a slab model of the orthorhombic Pca21 ZrO2 (111) surface (free-standing, 6 cation layers) (polar axis c, with 1 × (OH⁻ added on the positive face and H⁺ added on the negative face), doped with 1 La for Zr and 1 interstitial H per 46 Å² cell, dopants in the outermost cation layer at the polarization's positive face) was studied in r2SCAN on r2SCAN+rVV10 geometries (remark: the same calculation in r2SCAN+rVV10 missed its lab check), where its segregation energy from the film's middle (negative if favorable) equals -2.396 eV per La.